HSE predicts that LaGa2Ge2 (P-3m1) has a density of states within about 0.2 eV of the Fermi energy of 0.313 states/eV per atom. r²SCAN+D3(BJ) gives N substituting for O (next to 2 W) in IrWO5 (Amm2) (5% N) a density of states within about 0.4 eV of the Fermi energy of 0.241 states/eV per atom. DFT-LDA gives an I_{Te} center (site 1 of 3) in Mo4Se5Te3 (P1) (1 in 6) a calculated largest spacing between adjacent energy levels near the Fermi level of 0.433 eV and a calculated gap between the highest occupied and lowest unoccupied levels of 0.000 eV. r²SCAN+SOC predicts that the (110) surface of TaSi2C3 (Cmc21) (9.8 Å film) has a work function φ of 3.54 eV.